DFT results

crystal	space group	theory	energy relative to the P21/c order [meV/atom]
SnGeSe₂	No. 31	r²SCAN+rVV10	4.582